Crystal; System; Theory; Remark; Result
the reaction Al(CH3)ClF* → Al(CH3)Cl* + F* on Al-terminated RuAl(100); -; harmonic transition-state theory on r2SCAN+rVV10//rev-vdW-DF2; the same calculation in rev-vdW-DF2 missed its lab check on barriers; "log10 of the forward rate constant in s⁻¹ (200 °C) 0.6; log10 of the forward rate constant in s⁻¹ (300 °C) 2.9; log10 of the forward rate constant in s⁻¹ (400 °C) 4.4; log10 of the backward rate constant in s⁻¹ (300 °C, per site at unit coverages) 10.2; log10 of the reaction probability per collision from the gas (300 °C) 0.0"
H at the Mo(110)/TiN(001) coincidence interface; 1 solute per 0.84 nm², 12:10 surface unit cell match, twist angle 26.2°, TiN strain -1.9% and -4.1%; r²SCAN; "not checked against measurements; an idealized interface, with no sites tried inside the TiN; the fracture surfaces are metastable"; free-surface segregation energy from an interstitial site in bulk Mo (negative if bound) (solute on the TiN fracture surface) -0.45 eV
Si(nPr)(OMe)3 adsorbed on bare α-MoO3(010); coverage 0.77 per nm², intact; r2SCAN+rVV10; "not checked against measurements; at best metastable, as a reacted form is lower in r2SCAN+rVV10"; adsorption energy (negative if bound) -0.54 eV
amorphous indium gallium zinc oxide with an atomic ratio of In:Ga:Zn = 3:2:1; "In atom (bonded to 6 O; 2.94 Å from the defect) at interstitial H (charge +1; as a hydroxyl; nearest metals Ga at 2.4 Å, In at 2.6 Å, In at 2.9 Å, In at 2.9 Å and In at 3.1 Å)"; r²SCAN; "such values missed their lab check, which had only other elements; a learned potential made the glass; includes a lasting rearrangement of the glass"; "quadrupole coupling C_Q of ¹¹⁵In 193 MHz; field-gradient asymmetry η 0.13"
amorphous hydrogenated silicon carbide (a-SiC:H) containing 42 at.% hydrogen (Si40C44H60 model); one HF molecule, at the minimum-energy site of one simulation cell, centre 2.38 Å from the closest atom of the guest-free glass, closest contact H···C = 1.79 Å; rev-vdW-DF2 on r2SCAN+rVV10 geometries; "not checked against measurements; the glass is a bond-switching model"; solution energy (from the free gas, negative if bound) -0.46 eV
anatase-type TiO2 with Ti-site co-doping by 1 Mg and 1 W per 8 formula units; minimum-energy configuration among those examined, no residual stress, sp. gr. P-42m, anatase parent-cell axes (a ≤ b); r2SCAN+rVV10; this method missed its lab check; "soft-mode frequency along a 215 cm-1; soft-mode frequency along b 215 cm-1; soft-mode frequency along c 351 cm-1; soft-mode share of the ionic permittivity along a 0.27; soft-mode share of the ionic permittivity along b 0.27; soft-mode share of the ionic permittivity along c 0.88"
the aqueous equilibrium [As(H2PO4)(OH)2] ⇌ [As(HPO4)(OH)2]⁻ + H⁺; ligand, in any protonation state: phosphate; PBE0-D3(BJ)/SMD//B3LYP-D4 with no outer waters and a literature proton hydration energy; "the same calculation in ωB97M-V/SMD missed its lab check; the method's mean absolute error on like measurements is 4.1 log units"; pKa at 25 °C 2.8
gaseous InMe(NH2)2; name: diamido(methyl)indium; r2SCAN-D4//ωB97X-D3(BJ); "not checked against measurements; a structure keeps a stray imaginary mode"; adiabatic ionization energy 7.92 eV
an extra Al atom in borosilicate glass with four B to 15 Si; charge +1, mean over cells' lowest sites; r²SCAN; the glass is a bond-switching model; "Bader charge of Al 2.60 e; net spin moment 0 μB"
a-InGaZnO4 (cooling rate 270 K/ps); "Ga atom (bonded to 4 O; 3.61 Å from the defect) at an O vacancy holding two H (charge +2; as one H on metal and a hydroxyl; the missing O was bonded to 2 In and 2 Ga; nearest metals Ga at 1.8 Å, In at 2.0 Å, Ga at 2.4 Å, In at 2.6 Å and In at 3.7 Å)"; r²SCAN; "not checked against measurements; a learned potential made the glass; without the cell's charged background, about 0.2 eV higher per unit of positive charge; with the core hole its sign may differ"; "initial-state Ga 1s binding-energy shift (relative to its element's mean in the defect-free film) 0.67 eV; initial-state Ga 1s binding-energy shift (relative to the same atom without the defect) 0.04 eV"
Sb_6 on 2D hexagonal BN (monolayer); before reaction with the surface; GGA-PBEsol; the same calculation in r2SCAN+rVV10 missed its lab check; energy of the heaped or upright form less the flat-lying form -2.32 eV
clean Mo(110) surface; inhibitor layer of diethyl sulfide (bound by Et2S → C2H5S* + C2H5*), lateral cell area 1.54 nm², 0.7 molecules per square nanometre; r2SCAN+rVV10; -; work function 3.83 eV
clean Ru(0001) surface; "reaction Ru(cymene)(chd) → C16H21Ru* + H* (by C-H scission; Ru(cymene)(chd) = (1,3-cyclohexadiene)(p-cymene)ruthenium) at a full inhibitor layer of aniline (bound by aniline → C6H6N* + ½ H2; 1.9 per nm²), cell footprint 1.57 nm²"; r2SCAN+rVV10; -; "Bader charge of the reacting Ru atom at the transition state 0.13 e; Bader charge of the reacting C atom at the transition state -0.26 e; Bader charge of the reacting H atom at the transition state -0.08 e"
gas-phase dissociation GeCl3(OiPr) → GeCl2(OiPr) + Cl; -; ωB97M-V//ωB97X-D3(BJ); not checked against measurements; bond dissociation energy at 0 K 3.87 eV
(0001) face of wurtzite-structure ZnO after hydroxylation, carrying 5.6 OH bridges per nm²; "C atom (in C4H10Ga; bonded to 2 H, C and Ga; one of 2 alike) of the adsorbed product of the step O-H* + GaEt3 → O-GaEt2* + C2H6, surface concentration Γ = 0.92 nm⁻²"; r2SCAN ΔSCF on r2SCAN+rVV10 geometries; "not checked against measurements; the slab has an unscreened polarization field; the product may have lower forms"; "core-level C 1s binding-energy shift (relative to C bonded to 2 H, C and Ga in gaseous GaEt3) -2.42 eV; initial-state part of the C 1s shift (relative to C bonded to 2 H, C and Ga in gaseous GaEt3) -1.41 eV; final-state (screening) part of the C 1s shift (relative to C bonded to 2 H, C and Ga in gaseous GaEt3) -1.01 eV"
[CeCl(OH)(H2O)6]⁺ cation in water; dodecahedral, doublet; B3LYP-D4/C-PCM with no outer waters; -; "O-H bond length of the most positive H 0.970 Å; zero-point energy 400.2 kJ/mol; coordination number of Ce 8"